{"formula": "Si dangling bond (backed by three N) with P in place of the Si near the interface of SiO2 on Si3N4 (model 2)", "case": "2.3 Å into the amorphous Si3N4 from interface 1", "xc": "DFT-HSE06", "remark": "one site in one model; its depth differs with its charge; this method missed its lab check", "isotropic P-31 hyperfine coupling of the atom with the most spin (charge state -1) [MHz]": 191.6}